DFT results

Q: What does DFT (r2SCAN) give for RbBePO4 in Pna2_1?
A: The volume is 13 Å^3/atom.

Q: What does hybrid DFT (HSE06) give for CuAl3Sb2Te2 in P-4m2?
A: The electron Fermi-surface complexity factor calculated with the HSE06 hybrid functional is 2.3, the HSE06 electron effective mass along the lightest direction is 0.23 m_0, the HSE06 conduction-band effective mass in the heavy-mass direction is 0.33 m_0, the minimum vertical separation between the two lowest conduction bands near the CBM (HSE06) is 0.05 eV, the assured electron complexity factor (HSE06) is 1.4 and the assured HSE06 electron DOS effective mass is 0.39 m_0.

In the lab, BaSnS2 (P21/c) shows a band gap of 2.4 eV (monoclinic).
Q: What does G0W0 from r2SCAN give for BaSnS2 in P2_1/c?
A: The electron energy at the onset of rapid impact ionization from G0W0 is 5.85 eV, the calculated G0W0 band gap used for the impact ionization rates is 2.80 eV, the hole energy at the onset of rapid impact ionization from G₀W₀ is 5.3 eV and the G_0W_0 lifetime τe at E − E_CBM = 15 eV is 0.51 fs.

Q: What does DFT (r2SCAN) give for La4Rh3Au in Pmm2?
A: The net magnetic moment μ is 0.0 Bohr magnetons per atom.

Task: estimate the DFT (r2SCAN) result for orthorhombic BeSiN2 in Pna2_1.
Answer: phononic thermal conductivity κph parallel to the crystallographic a axis at 300 K from the BTE at the r2SCAN level 146.64 W/(m·K), component of the lattice thermal conductivity tensor along b at 300 K (DFT-r2SCAN, BTE) 140.83 W/(m·K), c-axis phonon thermal conductivity κph at T = 300 K (Boltzmann transport equation, r²SCAN meta-GGA) 145.90 W/(m·K), phonon mean-free-path at a normalised accumulated thermal conductivity of 0.5 at 300 K (Peierls–Boltzmann equation, r²SCAN) 192.7 nm, mean κ_lat at 300 K with no phonon–isotope scattering (r2SCAN phonon BTE) 149.78 W/(m·K) and four-phonon contribution to the total scattering rate of heat-carrying phonons at 300 K (BTE, r2SCAN) 2.0 %

Q: What does DFT (r2SCAN) give for the (02-21) surface of Ru2Al3 in P-3m1?
A: The E_surf is 2.0 J/m².

Q: What does DFT (r2SCAN) give for Mn3Rh13(111) in Amm2?
A: The E_surf is 2.0 J/m².

Task: estimate the r2SCAN+U result for perovskite DyFeO3(100).
Answer: E_surf 1.4 J/m²